Computed values

| formula | system | method | remark | result |
|---|---|---|---|---|
| uncovered (010) surface of beta-phase Ga$_2$O$_3$ | etch step *OH + *OH → *O + H2O(g) (H2O forming from OH and a neighbouring OH; once the site has reacted with 2 HCl), 1.37 nm² surface cell | r²SCAN+rVV10 | the saddle covers only a later part of the step; the surface is metastable, as it has a lower form | change in the cell's outward dipole (at the transition state, from the surface before the step) 0.24 e Å |
| a regular Si-O bond near the interface of orthorhombic Hf0.5Zr0.5O2(100) on amorphous SiO2 | 0.1 Å into the amorphous SiO2 from interface 2, total charge 0, reaction: among the atoms of Si-O + H2, a step that breaks Si-O and H-H and forms Zr-O, Si-H and O-H | HISS | one path at one site in one model; not checked against measurements | reaction energy (final less initial state) 1.85 eV |
| O vacancy with added Cl near the Al$_2$O$_3$/As-terminated In$_{0.5}$Ga$_{0.5}$As(001) interface | 1.0 Å into the amorphous Al$_2$O$_3$ from interface 1, the upper (001) face of In$_{0.5}$Ga$_{0.5}$As terminated in arsenic, against Al$_2$O$_3$ | TASK | one site in one model; shallow levels aren't counted; the defect moves or rebonds away from this site; includes a wider rearrangement of the stack | stable charge with the Fermi level at the VBM of In0.5Ga0.5As 1 e; stable charge with the Fermi level at the CBM of In0.5Ga0.5As -1 e |
| 4H-silicon carbide | $\mathrm{H_{i}}$-$\mathrm{Va_{C}}$ pair, hexagonal C site, spin moment 1 μB in charge state +2 and 0 μB in charge state +1, metastable in charge state +1 | r2SCAN meta-GGA | one charge is never the lowest (negative U); such values missed their lab check | emission width at 0 K (electron capture at charge +2) 0.37 eV |